First-principles data

Formula; Space group; Functional; Permittivity at 633 nm (ε1); Permittivity at 633 nm (ε2)
tetragonal CrCo2Zn; #123; r2SCAN meta-GGA; 6.0; 34
rhombohedral Zr6ON; #155; r2SCAN meta-GGA; 2.3; 21